* SrBaO2 [P4/mmm, No. 123]: DFT-PBEsol C44 42.20 GPa, Hill-averaged Poisson ratio 0.270, polycrystalline longitudinal sound velocity 5.069 km s⁻¹, v_t (polycrystal) 2.846 km s⁻¹, Θ_D (elastic) 354.1 K